First-principles data

| formula | symmetry | system | theory | result |
|---|---|---|---|---|
| Sc8CS4 | R-3m | - | HSE12s | bulk modulus 91 GPa |
| Sc3RhGaAl2Sn2 | - | (010)-oriented film, about 12 Å thick ({10-10} on the underlying hexagonal axes), with Hf for the outermost Sc | DFT-LDA | density of states within about 0.2 eV of the Fermi level 0.324 states/eV per atom |